DFT results

With PBEsol, we obtain for NbTe4(110) (space group P4/mcc, No. 124) (13.8 Å film) a surface energy of 0.3 J m-2.